Computed values

Compound & Case & Theory & Remark & Result \\
\hline
bare InP(110) & recoil ejection of In from the surface, kick 25° from the outward normal at a random open azimuth to the In atom, which has 3 In-P bonds to the surface and lies 0.64 Å below the highest atom, 1.47 nm² cell at 0 K, one trajectory after a recoil of 6.631 eV & r2SCAN molecular dynamics & - & perpendicular kinetic energy E$_⊥$ of In at 18.98 fs 4.84 eV; perpendicular kinetic energy E$_⊥$ of In at 37.04 fs 3.78 eV; perpendicular kinetic energy E$_⊥$ of In at 57.46 fs 3.07 eV; perpendicular kinetic energy E$_⊥$ of In at 79.76 fs 2.62 eV; perpendicular kinetic energy E$_⊥$ of In at 103.83 fs 2.20 eV; perpendicular kinetic energy E$_⊥$ of In at 133.05 fs 1.73 eV \\
CH$_3$CH(CH$_3$)OH* → CH$_3$CH(CH$_2$)OH* + H* on Ru(0001) precovered with 2.9 CH$_2$CHCH$_2$/nm² & slab cell with a surface area of 1.02 nm² & rev-vdW-DF2 & this method missed its lab check on clean surfaces' barriers; any barrier to entering the layer is left out & transition-state energy relative to the gas-phase reactant 0.14 eV \\
a-In–Ga–Zn–O with cation ratio In:Ga:Zn = 10:1:1 & O atom (bonded to 3 In and 1 Zn; 3.85 Å from the defect) at an O vacancy (charge 0; the missing O was bonded to 3 In and 1 Zn; nearest metals In at 2.1 Å, In at 2.1 Å, Zn at 2.6 Å, In at 2.9 Å and Zn at 3.7 Å) & r2SCAN & not checked against measurements; a learned potential made the glass; with the core hole its sign may differ & O 1s binding energy shift in the initial-state approximation, relative to the O mean in the pristine film -0.18 eV; initial-state ΔBE(O 1s) vs. the same atom without the defect -0.23 eV \\
α-cristobalite SiO2(101) with 4.9 single silanols per nm² & reaction O-Si(SiCl3)Cl2* + OH → O-Si(SiCl3)Cl(OH)* + Cl (ligand's substitution by a radical; following O-H* + Si2Cl6 → O-Si(SiCl3)Cl2* + HCl; the grafted Si is bonded to one O of the surface; SiCl3 = trichlorosilyl), 1.63 nm² cell & r2SCAN+rVV10 & - & energy of the slab's highest occupied state with respect to vacuum after reaction and desorption of any gaseous byproduct -7.50 eV; energy of the slab's lowest unoccupied state relative to the vacuum level after reaction and removal of any gas-phase product -1.44 eV; net change over the step in the simulation cell's out-of-plane dipole (positive outwards, initial surface to final surface, any gas-phase product removed) 0.25 e Å \\